DFT results

Sc/Nb-substituted SrTiO3 in the perovskite structure (1 Ti-site Sc and 1 Ti-site Nb per 8 f.u.), lowest arrangement found, stress-free, space group P1, pseudocubic axes a ≤ b ≤ c by DFT-PBEsol (remark: not checked against measurements; functionals give different space groups; the cell is polar, so this may be a frozen ferroelectric's response; omits the quantum motion that keeps real SrTiO3 non-polar; includes local shifts around the defects) => polarization P from ionic displacements and formal charges 13.6 μC cm⁻²
anatase TiO2 supercell of 8 formula units with 1 Gd and 1 Ta substituting for Ti, lowest arrangement found, stress-free, space group P1, the ideal anatase cell's axes a ≤ b by DFT-PBEsol (remark: not checked against measurements; the cell is polar, so this may be a frozen ferroelectric's response; includes local shifts around the defects) => polarization P from ionic displacements and formal charges 5.2 μC cm⁻²
rutile TiO2 supercell (8 formula units) with 1 Si substituting for Ti, (110) film clamped to the lattice of IrO2, space group Cm, the ideal rutile cell's axes a ≤ b by r2SCAN+rVV10 (remark: not checked against measurements; for one orientation of the dopants; the cell is polar, so this may be a frozen ferroelectric's response; undoped rutile TiO2 comes out much too soft; includes local shifts around the defects) => polarization P from ionic displacements and formal charges 47.9 μC cm⁻²
BaTiO3 (perovskite, 8 f.u.) with Nb-for-Ti substitution (×2) and Ba vacancy (×1), lowest arrangement found, stress-free, space group Cm, pseudocubic axes a ≤ b ≤ c by DFT (LDA) (remark: not checked against measurements; the cell is polar, so this may be a frozen ferroelectric's response; includes local shifts around the defects) => polarization P from ionic displacements and formal charges 13.7 μC cm⁻²
(111)-stacked superlattice of perovskite-structured SrTiO3 and CaHfO3, 3 and 1 cation planes in turn, stress-free, space group R3, pseudocubic axes a ≤ b ≤ c by r2SCAN+rVV10 (remark: not checked against measurements; the cell is polar, so this may be a frozen ferroelectric's response; omits the quantum motion that keeps real SrTiO3 non-polar) => polarization P from ionic displacements and formal charges 17.4 μC cm⁻²
RP-phase Sr3Ti2O7, (001) film at +2% biaxial strain, space group Cmc21, the ideal Ruddlesden-Popper cell's axes a ≤ b by DFT (LDA) (remark: not checked against measurements; functionals give different space groups; the cell is polar, so this may be a frozen ferroelectric's response) => polarization P from ionic displacements and formal charges 12.0 μC cm⁻²
Sc/Ta-substituted CaTiO3 in the perovskite structure (1 Ti-site Sc and 1 Ti-site Ta per 8 f.u.), lowest arrangement found, stress-free, space group P1, pseudocubic axes a ≤ b ≤ c by r2SCAN+rVV10 (remark: not checked against measurements; the cell is polar, so this may be a frozen ferroelectric's response; includes local shifts around the defects) => polarization P from ionic displacements and formal charges 7.3 μC cm⁻²
rutile TiO2 with 1 Sc for Ti and 1 Cl for O in 8 formula units, lowest arrangement found, stress-free, space group Cm, the ideal rutile cell's axes a ≤ b by DFT (LDA) (remark: not checked against measurements; the cell is polar, so this may be a frozen ferroelectric's response; undoped rutile TiO2 comes out much too soft; includes local shifts around the defects) => polarization P from ionic displacements and formal charges 14.3 μC cm⁻²
anatase TiO2 supercell of 8 formula units with 1 Nd and 1 Ta substituting for Ti, lowest arrangement found, stress-free, space group P1, the ideal anatase cell's axes a ≤ b by r2SCAN+rVV10 (remark: not checked against measurements; the cell is polar, so this may be a frozen ferroelectric's response; includes local shifts around the defects) => polarization P from ionic displacements and formal charges 6.0 μC cm⁻²
rutile TiO2 supercell (8 formula units) with 1 Zn and 1 W substituting for Ti atoms, lowest arrangement found, stress-free, space group Cm, the ideal rutile cell's axes a ≤ b by r2SCAN+rVV10 (remark: not checked against measurements; functionals give different space groups; the cell is polar, so this may be a frozen ferroelectric's response; undoped rutile TiO2 comes out much too soft; includes local shifts around the defects) => polarization P from ionic displacements and formal charges 9.1 μC cm⁻²
rutile TiO2 with 1 Mg for Ti and 2 Ta for Ti in 16 formula units, lowest arrangement found, stress-free, space group Cm, the ideal rutile cell's axes a ≤ b by DFT-PBEsol (remark: not checked against measurements; the rutile cell can't hold a distortion that may lower it; functionals disagree on how polar it is; the cell is polar, so this may be a frozen ferroelectric's response; undoped rutile TiO2 comes out much too soft; includes local shifts around the defects) => polarization P from ionic displacements and formal charges 7.0 μC cm⁻²
Al/Nb-substituted SrTiO3 in the perovskite structure (1 Ti-site Al and 1 Ti-site Nb per 8 f.u.), lowest arrangement found, stress-free, space group Pm, pseudocubic axes a ≤ b ≤ c by DFT (LDA) (remark: not checked against measurements; the cell is polar, so this may be a frozen ferroelectric's response; omits the quantum motion that keeps real SrTiO3 non-polar; includes local shifts around the defects) => polarization P from ionic displacements and formal charges 3.3 μC cm⁻²
rutile cell of 16 TiO2 formula units with substitution of 1 Al for Ti and 1 F for O, lowest arrangement found, stress-free, space group Cm, the ideal rutile cell's axes a ≤ b by r2SCAN+rVV10 (remark: not checked against measurements; the cell is polar, so this may be a frozen ferroelectric's response; undoped rutile TiO2 comes out much too soft; includes local shifts around the defects) => polarization P from ionic displacements and formal charges 4.1 μC cm⁻²
rutile TiO2 supercell (8 formula units) with 1 B and 1 Ta substituting for Ti atoms, lowest arrangement found, stress-free, space group P1, the ideal rutile cell's axes a ≤ b by r2SCAN+rVV10 (remark: not checked against measurements; the cell is polar, so this may be a frozen ferroelectric's response; undoped rutile TiO2 comes out much too soft; includes local shifts around the defects) => polarization P from ionic displacements and formal charges 26.5 μC cm⁻²
perovskite SrTiO3 with 1 La for Sr and 1 Al for Ti in 4 formula units, lowest arrangement found, (001) film at 0% biaxial strain, space group P1, pseudocubic axes a ≤ b by r2SCAN+rVV10 (remark: not checked against measurements; for one orientation of the dopants; the cell is polar, so this may be a frozen ferroelectric's response; omits the quantum motion that keeps real SrTiO3 non-polar; includes local shifts around the defects) => polarization P from ionic displacements and formal charges 1.4 μC cm⁻²
rutile-based superlattice of TiO2 and SnO2 layered parallel to the (100) plane, 2 and 2 cation planes in turn, stress-free, space group Pc, the ideal rutile cell's axes by r2SCAN+rVV10 (remark: not checked against measurements; the cell is polar, so this may be a frozen ferroelectric's response; undoped rutile TiO2 comes out much too soft) => polarization P from ionic displacements and formal charges 13.6 μC cm⁻²